When an O atom (bonded to 1 In, 1 Ga and 2 Zn; 2.47 Å from the defect) at interstitial H (charge -1; as H on metal; nearest metals In at 1.9 Å, In at 2.0 Å, Zn at 2.3 Å, Zn at 2.8 Å and In at 3.2 Å) in a-InGaZnO (In:Ga:Zn = 3:1:2) is calculated with DFT (r2SCAN) (remark: not checked against measurements; a learned potential made the glass; usually not the lowest form at this charge; without the cell's charged background, about 0.2 eV higher per unit of positive charge; with the core hole its sign may differ), the initial-state O 1s binding-energy shift (relative to its element's mean in the defect-free film) is 0.26 eV and the initial-state O 1s binding-energy shift (relative to the same atom without the defect) is -0.19 eV.

We ran r2SCAN ΔSCF on r2SCAN+rVV10 geometries on a Zr atom (in C6H16N2Zr; bonded to 2 N, and to 2 O of the surface) of the adsorbed product of the step O-H* + O-Zr(NEtMe)3* → (O)2Zr(NEtMe)2* + HNEtMe (earlier: Zr(NEtMe)4 binds at O-H and loses NEtMe as HNEtMe) on amorphous InGaZnO4 with 6.9 OH per nm² (coverage 0.86 per nm²) (remark: not checked against measurements; one small patch, and a learned potential made the glass; the surface is metastable, as it has a lower form; the product may have lower forms; less sure for a transition metal in a compound) and found that its core-level Zr 3d5/2 binding-energy shift (relative to Zr bonded to 4 N in gaseous Zr(NEtMe)4) is 0.07 eV, its initial-state part of the Zr 3d5/2 shift (relative to Zr bonded to 4 N in gaseous Zr(NEtMe)4) is 0.53 eV and its final-state (screening) part of the Zr 3d5/2 shift (relative to Zr bonded to 4 N in gaseous Zr(NEtMe)4) is -0.46 eV.

We ran hybrid DFT (HSE06) on a vacancy on the Si site near the Al2O3-on-4H-SiC(0001) interface (1.4 Å deep in 4H-SiC from interface 2, Al2O3 on the (000-1) C face, 4-fold C-coordinated site) (remark: one site in one model; the defect moves or rebonds away from this site; includes a wider rearrangement of the stack; not converged with the cell's size; this method missed its lab check) and found that its effective correlation energy U (charge +1) is -0.40 eV.

When CH4(ads) → CH3(ads) + H(ads) over CH3-precovered (7.7 per nm²) Al/Co-terminated CoAl(110) (in-plane cell area 0.91 nm²) is calculated with harmonic transition-state theory on RPBE//rev-vdW-DF2 (remark: the program warned about an electronic state; the barrier may be too high, as the path starts above the reactants' lowest state), the log10 of the backward rate constant in s⁻¹ (300 °C, per site at unit coverages) is 7.8.

When an In atom (neighbours O at 2.09, 2.14, 2.15, 2.18, 2.41 and 2.48 Å; nearest metal Ga at 3.06 Å; 5.03 Å from the defect) at an O vacancy holding one H (charge 0; as H on metal; the missing O was bonded to 1 In, 1 Ga and 1 Zn; nearest metals Ga at 1.9 Å, Zn at 2.0 Å, In at 2.1 Å, In at 3.2 Å and In at 3.2 Å) in a-InGaZnO (In:Ga:Zn = 2:3:1) is calculated with DFT (r2SCAN) (remark: not checked against measurements; a learned potential made the glass; it may ionize in a larger cell; this method's Ga and In couplings were 30 to 70% too small in two measured radicals; the isotropic part lacks core polarization; this form is never the stable one in HSE06), the isotropic ¹¹⁵In hyperfine coupling is 85.9 MHz, the principal ¹¹⁵In hyperfine value (smallest in size) is 85.3 MHz, the principal ¹¹⁵In hyperfine value (middle in size) is 85.9 MHz and the principal ¹¹⁵In hyperfine value (largest in size) is 86.6 MHz.

We ran r2SCAN ΔSCF on r2SCAN+rVV10 geometries on an I atom (in I3Ti; bonded to Ti, and to 2 Hf of the surface) of reacted TiI4 (split into I3Ti (on Hf and O) and I (on Hf)) on bare monoclinic HfO2(-111) (coverage 0.76 per nm²) (remark: not checked against measurements; other products may be lower) and found that its core-level I 3d5/2 binding-energy shift (relative to I bonded to Ti in gaseous titanium tetraiodide) is -1.38 eV, its initial-state part of the I 3d5/2 shift (relative to I bonded to Ti in gaseous titanium tetraiodide) is -0.36 eV and its final-state (screening) part of the I 3d5/2 shift (relative to I bonded to Ti in gaseous titanium tetraiodide) is -1.02 eV.

We ran optB86b-vdW on r2SCAN geometries on dissolved La in TiN (Fm-3m) (rich limits set by the pure elements or spontaneous vacancies, ignoring other compounds) (remark: the same calculation in r2SCAN missed its lab check) and found that its equilibrium activation energy of diffusion by Ti vacancies, from its most stable site (Ti-rich) is 5.77 eV and its equilibrium activation energy of diffusion by Ti vacancies, from its most stable site (N-rich) is 3.26 eV.

We ran PBEsol on r2SCAN geometries on vacancy-mediated Cd diffusion in hexagonal tantalum mononitride (P-6m2) (on the N sublattice, in a pair with one N vacancy) (remark: the same calculation in r2SCAN missed its lab check; may not be converged with the cell's size; a structure wasn't relaxed in its final electronic state) and found that its activation energy of diffusion at a fixed vacancy concentration is 2.59 eV.

When the etch step (*Ge)2GeI2 + I2(g) → (*Ge)GeI3 + *GeI (I2 breaking the Ge-Ge back bond; once the site has reacted with 1 HI) on Ge(111) whose top-layer Ge atoms each carry one H (surface area of 1.25 nm² per cell) is calculated with HSE06-D3(BJ)//r2SCAN+rVV10 with a ωB97M-V cluster correction (remark: r2SCAN+rVV10 missed its lab check on barriers; a lower path may exist; other bonds change too), the activation barrier (from the adsorbed state) is 1.83 eV, the transition-state energy (relative to the separated reactants) is 1.26 eV and the overall barrier (largest rise from any state to a later one) is 1.83 eV.

We ran r2SCAN-D4/SMD//B3LYP-D4 on Ge–Si scission in SiGe by F⁻(aq) with NH4⁺(aq) (cluster model: Ge(OH)3-SiH3) (extra explicit H2O: 3, etchant: 1 mol/L, preassociated, mechanism: associative) (remark: this method missed its lab check; ωB97M-V's barriers for Ge and SiGe are far above those from measured etch rates) and found that its Gibbs energy barrier at 25 °C (largest rise from the reactants or any minimum reached first) is 146.2 kJ/mol and its log10 of the Eyring rate per bond in s⁻¹ (25 °C, 1 mol/L of preassociated etchant) is -12.8.

When an Al-vacancy complex (VC–AlC) in cubic diamond (carbon) (charge 0, spin 1/2, about Cs symmetry, nucleus: Al with 6 C at 1.98 to 2.06 Å, part of the defect, 2.06 Å from the atom with the most spin) is calculated with hybrid DFT (HSE06) (remark: the isotropic part lacks core polarization), the principal ²⁷Al hyperfine value (smallest in size) is -78.4 MHz, the principal ²⁷Al hyperfine value (middle in size) is -82.9 MHz and the principal ²⁷Al hyperfine value (largest in size) is -85.7 MHz.

When N at the O position (NO) in monoclinic zirconium oxide (P2_1/c) (O site, CN = 3 (Zr), d_avg = 2.09 Å, M = 1 μB (q = 0), 0 μB (q = -1), metastable at q = -1) is calculated with HISS (remark: one charge is never the lowest (negative U); such values missed their lab check), the relaxation energy (charge 0, from the geometry of charge -1) is 1.28 eV, the Huang Rhys factor (charge 0, from the geometry of charge -1) is 28, the effective phonon energy (charge 0, along the 0/-1 configuration coordinate) is 40 meV, the relaxation energy (charge -1, from the geometry of charge 0) is 1.26 eV, the Huang Rhys factor (charge -1, from the geometry of charge 0) is 26 and the effective phonon energy (charge -1, along the 0/-1 configuration coordinate) is 42 meV.